Calculated properties

Q: What does rev-vdW-DF2 give for the reaction Mo((CH3)3CN)* → Mo(CH3C(CH2)(CH3)N)* + H* on Mo(111) (remark: this method missed its lab check)?
A: The ETS − EIS, with the adsorbed reactant as initial state is 0.80 eV.

Q: What does RPBE//rev-vdW-DF2 give for decomposition of chemisorbed OH into hydrogen and oxygen adatoms on Ru(10-15) pre-covered with 8.9 oxygen atoms per nm² (1.35 nm² surface supercell) (remark: the layer rearranges into a higher form than its reference, and a lower one may exist; the barrier may be too high, as the path starts above the reactants' lowest state; the search may have missed a lower arrangement of the layer)?
A: The ETS − EIS, with the adsorbed reactant as initial state is 1.44 eV and the reverse reaction barrier with respect to separately adsorbed products is 0.51 eV.